{"formula": "rhombohedral Si5CSn4", "sg": "R3m, #160", "case": "(11-20)-plane biaxial strain: -0.5%", "xc": "GFN1-xTB (tight binding)", "cell volume per atom [A^3/atom]": 23}
{"formula": "rhombohedral ordered Mg0.375Cd0.625S", "sg": "R3m, #160", "xc": "DFT-PBEsol", "calculated band gap [eV]": 1.5}
{"formula": "orthorhombic WPd7Pt", "sg": "Imm2, #44", "xc": "EAM (force field)", "cell volume per atom [A^3/atom]": 15}
{"formula": "orthorhombic Ir2Pb", "sg": "Pnma, #62", "xc": "DFT-HSE06", "enthalpy of formation [eV/atom]": 0.4}
{"formula": "orthorhombic TaMoWReSe8", "sg": "Pmm2, #25", "xc": "PBEsol+DMFT", "largest lasting magnetic moment of any d shell in the paramagnetic regime [Bohr magnetons]": 0.110, "largest instantaneous d-shell magnetic moment [Bohr magnetons]": 1.764, "quasiparticle mass renormalization": 1.020}
{"formula": "orthorhombic Be8Ta3Ti", "sg": "Fmmm, #69", "xc": "PET-OMat-S (machine-learned potential)", "remark": "without LO-TO splitting", "highest Γ-point phonon frequency [cm-1]": 710}
{"formula": "tetragonal Ca3HfMoO7", "sg": "I4mm, #107", "xc": "DFT-PBEsol", "calculated band gap [eV]": 0.0}
{"formula": "rhombohedral CrWO3", "sg": "R-3c, #167", "xc": "SCAN", "net magnetic moment μ [Bohr magnetons per atom]": 0.9}
{"formula": "tetragonal Li3CrO8", "sg": "I-42m, #121", "xc": "DFT-r2SCAN", "highest spin magnetic moment among all atomic sites [Bohr magnetons]": 1.280}
{"formula": "rhombohedral Ba3SeO6", "sg": "R-3, #148", "xc": "DFT (LDA)", "calculated band gap [eV]": 2.9}
{"formula": "Fe3Pt2Ni", "sg": "C2/m", "xc": "MACE-MPA-0 (machine-learned potential)", "remark": "without LO-TO splitting", "highest Γ-point phonon frequency [cm-1]": 246}
{"formula": "ZrNb2SiC4", "sg": "P3m1", "xc": "DFT-PBEsol", "density of states N(E) averaged over approximately EF ± 0.2 eV [states/eV per atom]": 0.213}
{"formula": "tetragonal Mn2Cu3Al", "sg": "P4mm, #99", "xc": "mBEEF", "calculated band gap [eV]": 0.0}
{"formula": "monoclinic ordered Mg0.25Cd0.75Se", "sg": "P2_1/m, #11", "xc": "DFT-r2SCAN", "calculated direct gap Eg,dir [eV]": 0.553}
{"formula": "orthorhombic LaPdAl", "sg": "Pnma, #62", "xc": "v2-sregTM", "density of states N(E) averaged over approximately EF ± 0.4 eV [states/eV per atom]": 0.498}
{"formula": "monoclinic Ta2Fe3Ni4", "sg": "C2/m, #12", "xc": "SevenNet-l3i5 (machine-learned potential)", "frequency of the lowest Γ-point optical mode (negative values denote imaginary frequencies) [cm-1]": 63.50}
{"formula": "monoclinic Fe4PtNi3", "sg": "C2/m, #12", "xc": "WC", "net magnetic moment μ [Bohr magnetons per atom]": 1.6}
{"formula": "trigonal PbZn3SSe3", "sg": "P3m1, #156", "xc": "DFT-PBEsol", "hole eff. mass (directional harmonic avg.) [m₀]": 0.482}
{"formula": "bcc Cr", "xc": "DFT (LDA)", "density of states N(E) averaged over approximately EF ± 0.2 eV [states/eV per atom]": 0.694, "average Fermi velocity [10⁵ m/s]": 5.537}
{"formula": "WIr4", "sg": "I4/m", "xc": "DFT-r2SCAN", "cell volume per atom [A^3/atom]": 15}
{"formula": "tetragonal Ge2Hg2STe3", "sg": "P4/mmm, #123", "xc": "DFT-r2SCAN", "mass per unit volume [g cm⁻³]": 7.516, "average nearest-neighbor distance ⟨dNN⟩ [angstrom]": 2.716, "cell parameter a [angstrom]": 4.223, "cell length c [angstrom]": 11.91, "average Hg-site bond length (6 nearest neighbors) [angstrom]": 2.983}
{"formula": "cubic Li6PSe5Cl", "sg": "F-43m, #216", "xc": "DFT-HSE06", "calculated direct gap Eg,dir [eV]": 2.278}
{"formula": "monoclinic La4SeS3O4", "sg": "Cm, #8", "case": "under 2 GPa", "xc": "DFT-PBEsol", "cell volume per atom [A^3/atom]": 19}
{"formula": "rhombohedral Ga3Al4P6As", "sg": "R3m, #160", "case": "(0001)-plane biaxial strain: +3.6%", "xc": "DFT-PBEsol", "cell volume per atom [A^3/atom]": 22}
{"formula": "B6P2AsSb3", "sg": "P3m1", "xc": "AM05", "remark": "doubtful: the gap is so narrow that the bands may be crossed or inverted", "calculated direct gap Eg,dir [eV]": 0.430}
{"formula": "orthorhombic HfZr2TiN2", "sg": "Amm2, #38", "xc": "SCAN", "cell volume per atom [A^3/atom]": 15}
{"formula": "orthorhombic MgV2O5", "sg": "Cmcm, #63", "case": "-1.2% [001] uniaxial strain", "xc": "DFT-r2SCAN", "remark": "doubtful", "hole eff. mass (directional harmonic avg.) [m₀]": 5.047}
{"formula": "triclinic Fe2As2N3Br3", "sg": "P1, #1", "case": "lattice parameters set to Fe2P2N3Br3 values", "xc": "TPSSh", "net magnetic moment μ [Bohr magnetons per atom]": 0.0}
{"formula": "orthorhombic CsSr2BiO5", "sg": "Immm, #71", "case": "lattice parameters set to RbSr2BiO5 values", "xc": "DFT-PBEsol", "average electron effective mass [m₀]": 0.54}
{"formula": "orthorhombic Ga2CrTeO8", "sg": "Cmmm, #65", "case": "(001)-plane biaxial strain: -2.4%", "xc": "TM", "net magnetic moment μ [Bohr magnetons per atom]": 0.2}
{"formula": "InBr", "sg": "Cmcm", "case": "-4.5% biaxial strain in the (010) plane", "xc": "DFT-r2SCAN", "frequency of the lowest Γ-point optical mode (negative values denote imaginary frequencies) [cm-1]": 26.53}
{"formula": "orthorhombic Ga4In4P5As3", "sg": "Pmm2, #25", "xc": "DFT-PBEsol", "cell volume per atom [A^3/atom]": 24}